First-principles data

rutile polymorph of TiO2, (101) film clamped to the lattice of SnO2, space group Pc, the ideal rutile cell's axes, single domain at 0 K and fixed strain; LDA (remark: the same calculation in r2SCAN+rVV10 missed its lab check; the cell is polar, so this may be a frozen ferroelectric's response; undoped rutile TiO2 comes out much too soft); lowest principal static dielectric constant 48.4; intermediate principal component of the diagonalized static dielectric tensor 60.4; largest principal component of the total (electronic + ionic) static dielectric tensor 191
one Al atom on free-standing pristine monolayer h-BN, at 4% biaxial tension, at the transition state for passing through; r2SCAN+rVV10; out-of-plane distance from the center plane of the sheet 1.15 Å; Bader effective charge of Al, positive for electron loss 1.98 e; atomic moment of aluminum by Hirshfeld analysis 0.36 μB; M_tot 1 μB; minimum Al–N distance 1.88 Å; minimum Al–B distance 2.07 Å
elementary step CH3C(CH)C(CH3)CHO* + * → CH3C(C)C(CH3)CHO* + H* on Ru(10-15); rev-vdW-DF2; TS C···H distance (bond cleavage) 1.50 Å; TS imaginary mode frequency with a frozen slab (absolute value) 700 cm⁻¹; Bader charge on the adsorbate in the transition state (net) -1.02 e; zero-point energy correction to the forward activation energy -0.17 eV
cubic diamond (carbon), Zn_i, charge -1, 1 unpaired electron, no free-carrier scattering; HSE06 (partly with r2SCAN force constants) + T-matrix and Boltzmann transport (remark: the same calculation in r2SCAN missed its lab check on dopants that give free carriers; leaves out scattering by the defect's spin or reorientation; from a small supercell, whose images affect the defect strongly); n_defect for a 10% reduction in κL at 300 K 9.3e+17 per cm³; n_defect for a 50% reduction in κL at 300 K 1.3e+19 per cm³
polar orthorhombic (Pca21) Hf0.5Zr0.5O2 with Fe on 6.25% of the cation sites and compensating vacancies on 1.56% of the O sites, stress-free, one quasi-random Hf15Zr15Fe2O63 cell, lowest unconstrained path found for polarization reversal in 32 formula units; LDA (remark: not checked against measurements); ΔEsw (switching barrier) 33.0 meV per formula unit
model 2 of the a-SiO2/a-InGaZnO4 interface with a nearby O vacancy and added N, 0.5 Å into the amorphous InGaZnO4 from interface 2; HISS (remark: one site in one model; not checked against measurements); Eb(N) at constant q = +1 (vs. free N atom, Eb > 0 means bound) 4.48 eV; Eb(N) at constant q = 0 (vs. free N atom, Eb > 0 means bound) 4.87 eV
Pca21-phase ZrO2 doped with 6.25% Al and 6.25% Gd (cation-site basis) and containing 3.12% compensating O vacancies (O-site basis), stress-free, one quasi-random Zr28Al2Gd2O62 cell, single domain, axis 1 the long one and 3 along the polarization as counted from fluorite; HSE (remark: not checked against measurements; a more distorted form of the stress-free polar phase is lower); piezo coefficient d33 -3.5 pm/V; piezo coefficient d31 -6.5 pm/V; piezo coefficient d32 -1.8 pm/V; piezo coefficient d15 -7.4 pm/V; piezo coefficient d24 10.2 pm/V; d33,f with in-plane substrate clamping, along c -5.45 pm/V
c-boron arsenide, H_i, charge -1, no free-carrier scattering, 1e20 defects/cm³; r2SCAN + T-matrix and Boltzmann transport (remark: this method missed its lab check on dopants that give free carriers); phononic thermal conductivity kph at 200 K 264 W/m-K; phononic thermal conductivity kph at 400 K 165 W/m-K; phononic thermal conductivity kph at 600 K 129 W/m-K
amorphous InGaZnO4 of low density (5.24 g/cm³), In atom (bonded to 5 O; 3.52 Å from the defect) at an O vacancy holding one H (charge -1; as H on metal; the missing O was bonded to 2 In and 1 Ga; nearest metals Ga at 1.8 Å, In at 2.2 Å, In at 2.5 Å, Ga at 3.2 Å and In at 3.5 Å); r²SCAN (remark: such values missed their lab check, which had only other elements; a learned potential made the glass; metals trap two of the electrons, and in HSE06 such forms are almost never as stable as charge +1; includes a lasting rearrangement of the glass; the sign means little, as η is near 1); ¹¹⁵In C_Q 169 MHz; quadrupolar asymmetry parameter ηQ 0.90
fcc copper, V_Cu–Ta_Cu complex, in the lowest form on its migration path; GGA-PBEsol (remark: a rival form or path lies close; this method missed its lab check); relaxation volume 2.4 Å^3
monoclinic HfO2 in P21/c, Sn on Hf's site, charge +1, spin 1/2, about C1 symmetry, nucleus: Hf with 7 O at 2.04 to 2.24 Å, 2.24 Å from the atom with the most spin; r2SCAN on HSE06 geometries; spin density integrated over the atom's Voronoi cell -0.012 electrons
magnesium- and zirconium-codoped wurtzite Al0.75Sc0.25N, with 4.17% and 4.17% of cation sites occupied, respectively, stress-free, one quasi-random Al32Sc12Zr2Mg2N48 cell, single domain; LDA (remark: not checked against measurements); elastic stiffness coefficient c11 (Voigt notation) 308 GPa; elastic stiffness coefficient c12 (Voigt notation) 154 GPa; elastic stiffness coefficient c13 (Voigt notation) 138 GPa; elastic stiffness coefficient c33 (Voigt notation) 202 GPa; elastic stiffness coefficient c44 (Voigt notation) 98 GPa
amorphous indium gallium zinc oxide with an atomic ratio of In:Ga:Zn = 3:1:2, In atom (bonded to 6 O; 3.69 Å from the defect) at interstitial H (charge -1; as H on metal; nearest metals In at 1.8 Å, Zn at 1.8 Å, In at 2.8 Å, Zn at 2.8 Å and Zn at 3.0 Å); r²SCAN (remark: such values missed their lab check, which had only other elements; a learned potential made the glass; usually not the lowest form at this charge; includes a lasting rearrangement of the glass); ¹¹⁵In C_Q -65 MHz; quadrupolar asymmetry parameter ηQ 0.85
gas-phase ion-pair dissociation e⁻ + CaCl2 → CaCl⁺ + Cl⁻ + e⁻; r2SCAN-D4//ωB97X-D3(BJ) (remark: not checked against measurements); thermochemical threshold Eth(0 K) 7.28 eV
BN in F-43m, Ti on B's site, charge +1, no free-carrier scattering, 1e20 defects/cm³; r2SCAN + T-matrix and Boltzmann transport (remark: this method missed its lab check on dopants that give free carriers; the defect's scattering is probably a little low); reduction in lattice thermal conductivity at 300 K 60 %; increase in thermal resistivity at 300 K 1.9 m K/kW
ZnO:Mg (P63mc, [Mg] = 1.2×10²¹ cm⁻³, 2.78% of Zn sites), periodic array of neutral dopants, at the undoped r2SCAN lattice, no spin-orbit coupling; r²SCAN (remark: not checked against measurements); number of free charge carriers in the host bands per impurity atom 0.00
zirconium nitride in No. 225, unsupported (111) film with a thickness of 0.66 nm, made, 5 atomic layers, both faces Zr-terminated, 300 K, current along [1-21]; r²SCAN (remark: not checked against measurements; magnetic here, unlike the bulk, perhaps spuriously); Sharvin conductance per unit width 4.80 G₀/nm; Sharvin conductance per unit area 0.563 ×10¹⁵ S/m²; ballistic G/A as a fraction of the bulk value 0.497; conductivity ratio σ/σ_bulk assuming equal, constant relaxation times 0.158; majority-spin fraction of the ballistic conductance 24 %
Ti ad-cluster of 6 atoms on Ir(111), lowest form found, unreacted with the surface; RPBE (remark: the same calculation in r2SCAN+rVV10 missed its lab check; a larger cell may hold a lower, longer shape); binding energy per atom relative to isolated adatoms (positive = bound) -0.50 eV; E_(N−1) + E1 − EN (adsorbed clusters and isolated adatom) -0.64 eV; formation energy per atom with respect to bulk metal -0.78 eV; cohesive energy per atom of the adsorbed cluster, including its bonding to the surface, vs. free atoms (positive = bound) 5.59 eV; ΔE of fission into supported clusters of size 4 and 2 -1.09 eV; ΔE of fission into supported clusters of size 3 and 3 -1.31 eV
amorphous indium gallium zinc oxide with an atomic ratio of In:Ga:Zn = 2:1:2, Zn atom (neighbours O at 1.91, 1.96, 2.11 and 2.13 Å; H at 1.68 Å; nearest metal Ga at 2.89 Å; 1.68 Å from the defect) at interstitial H (charge 0; as H on metal; nearest metals Zn at 1.7 Å, Ga at 2.0 Å, In at 2.9 Å, In at 3.0 Å and Ga at 3.2 Å); HSE06 on r2SCAN geometries (remark: a learned potential made the glass; the structure isn't a minimum in HSE06; this form is never the stable one in HSE06); s-projected atomic spin population (PAW sphere) -0.001 electrons; p-orbital spin population in the atom's PAW sphere 0.013 electrons; local d spin magnetization in the PAW sphere 0.071 electrons
Si(100)-(2×1):H with H–Si–Si–H dimers, C atom (in C3H8N; bonded to 3 H and C) of the adsorbed product of the step Si-H* + Hf(NEtMe)4 → Si-NEtMe* + HfH(NEtMe)3, coverage 0.85 per nm²; PBEsol ΔSCF on r2SCAN+rVV10 geometries (remark: not checked against measurements; the product may have lower forms); ΔBE(C 1s) vs. C bonded to 3 H and 1 C in Hf(NEtMe)4(g) -0.63 eV
amorphous SiO2 with a surface OH density of 4.1 nm⁻², etch step (*O)2SiF2 + CHF3(g) → (*O)SiF3 + *OCHF2 (CHF3 breaking the Si-O back bond; once the site has reacted with 1 HF), at the Si that starts bonded to F at 1.57, F at 1.58, O at 1.60 and O at 1.61 Å, whose 1.61 Å bond breaks, 1.45 nm² cell; HSE06-D3(BJ)//r2SCAN+rVV10 (remark: one patch of a glass that a learned potential made; one site of one small amorphous model; the saddle may be that of another motion; the surface is metastable, as it has a lower form); calculated band gap of the thin slab at the transition state, including surface states 3.91 eV
bare Mo(110) slab, MoO2Cl2 adsorbed on a full inhibitor layer of methanethiol (bound by MeSH → CH3S* + ½ H2; 7.8 per nm²), 1.54 nm² cell, gas at 10 Pa; transition-state theory on r2SCAN+rVV10 (remark: not checked against measurements; the adsorbed precursor is ionized, so this holds only at about one per cell; with estimated vibrations); log10 of the fractional coverage of physisorbed or chemisorbed intact molecules in equilibrium with the gas at 400 °C, not counting reactions -4.4
clean RuAl(110) surface, N atom (in C2H5N; bonded to 2 C, and to Al and Ru of the surface) of reacted Ta(NMe2)5 (split into C8H24N4Ta (on Al and Ru), C2H5N (on Al and Ru) and H (on Ru)), coverage 1.00 per nm²; r2SCAN on r2SCAN+rVV10 geometries (remark: other products may be lower); atoms-in-molecules (AIM) charge on N in the ground state -1.38 e; N Bader charge (core-hole state, incl. hole charge) -1.28 e; adsorbate's uptake of Bader electrons in response to core ionisation (overstates the charge transfer) 0.73
the reaction Ti(N(CH3)2)2* → Ti(CH3NCH2)(N(CH3)2)* + H* on Si-terminated C49-TiSi2(021) (axes a < c < b); optB88-vdW//rev-vdW-DF2 (remark: this method puts whole depositions too far uphill); surface reaction energy ΔE, each adsorbate in its own cell 0.02 eV
MoO2Cl2 + SiCl3 → MoO2Cl + SiCl4 reaction with all species adsorbed on Si-terminated Mo3Si(110); optB88-vdW//rev-vdW-DF2 (remark: this method puts whole depositions too far uphill); surface reaction energy ΔE, each adsorbate in its own cell 1.02 eV
amorphous indium gallium zinc oxide with an atomic ratio of In:Ga:Zn = 1:3:2, In atom (neighbours O at 2.12, 2.13, 2.14 and 2.16 Å; nearest metal Zn at 2.77 Å; 2.59 Å from the defect) at an O vacancy holding one H (charge 0; as H on metal; the missing O was bonded to 1 In, 1 Ga and 2 Zn; nearest metals Ga at 1.6 Å, Zn at 1.9 Å, In at 2.6 Å, Zn at 2.6 Å and Zn at 3.6 Å); r²SCAN (remark: not checked against measurements; a learned potential made the glass; it may ionize in a larger cell; this method's Ga and In couplings were 30 to 70% too small in two measured radicals; the isotropic part lacks core polarization; this form is never the stable one in HSE06); a_iso(¹¹⁵In) 1914 MHz; smallest-magnitude eigenvalue of the In-115 hyperfine matrix 1855 MHz; ¹¹⁵In hyperfine coupling tensor principal component (intermediate in magnitude) 1860 MHz; principal ¹¹⁵In hyperfine coupling constant of greatest magnitude 2028 MHz
zinc blende Si0.5Ge0.5, Na_i migration, an ordered alloy, path: the lowest for long-range travel, charge +1; r²SCAN (remark: not checked against measurements); migration energy Em at ΔV/V0 = -1.5% (hydrostatic) 1.136 eV; migration energy Em at ΔV/V0 = +1.5% (hydrostatic) 1.072 eV; minimum hopping barrier among orientations at ε_biaxial = -2% in the (001) plane 1.154 eV; minimum hopping barrier among orientations at ε_biaxial = +2% in the (001) plane 1.044 eV; lowest migration barrier over all orientations with uniaxial stress along [110] giving -1% strain 1.081 eV; lowest migration barrier over all orientations with uniaxial stress along [110] giving +1% strain 1.057 eV
ferroelectric orthorhombic (Pca2_1) ZrO2(111) sandwiched between short-circuited W(111) electrodes, 6 cation planes thick, bcc W strained to fit the film, abrupt single-domain model, polarization counted from cubic fluorite; r2SCAN+rVV10 (remark: not checked against measurements; the electrode is strained by up to 7.2%); out-of-plane polarisation at the film centre normalised to the bulk value 110 %
CH2CH2I adsorbed on W(110); rev-vdW-DF2 (remark: some starts fell apart, so it may be short-lived); shortest C–W bond length between adsorbate and surface 2.31 Å; shortest H–W bond length between adsorbate and surface 2.08 Å; shortest I–W bond length between adsorbate and surface 2.80 Å; max. C-H bond length (adsorbate) 1.15 Å; intramolecular C–C bond length of the adsorbed species 1.51 Å; C–I bond length in the adsorbate 2.34 Å
gaseous As(NH2)2⁻, singlet, anion of: diamidoarsenic; ωB97X-D3(BJ); Hirshfeld partial charge on arsenic -0.41 e; net Hirshfeld charge per NH₂ group -0.29 e
180° domain wall on the (010) plane of Pca2_1 Hf0.5Zr0.5O2, with the tetragonal pattern reversed and the polar layers in register, which is locally Pbca, cations ordered in planes that alternate along a; r2SCAN+rVV10 (remark: not checked against measurements); calculated energy band gap (of a single domain, on the supercell's k-mesh) 4.6 eV; calculated energy band gap (with the walls, on the supercell's k-mesh) 4.5 eV; valence-band edge shift with respect to the single domain -0.01 eV; conduction band edge relative to a single domain's -0.11 eV
Ga–O bond-breaking step in the wet etching of Ga2O3 (modeled by the Ga(OH)2(H2O)-OGa(OH)2(H2O) cluster) by CH3COOH(aq), 3 further explicit waters, etchant at 1 mol/L, a path on which the metal first binds the new group; ωB97M-V/C-PCM//B3LYP-D4 (remark: this method missed its lab check; the change with temperature is unreliable; the metal has fewer neighbors than in many solids, so may react far more easily than its film; the metal may hold too few waters; ωB97M-V's barriers on metals are below measured ones; forms with a further bridge, which can be much lower, were left out); common logarithm of the transition-state theory (TST) rate per bond per second in 1 molar etchant at 80 °C 6.9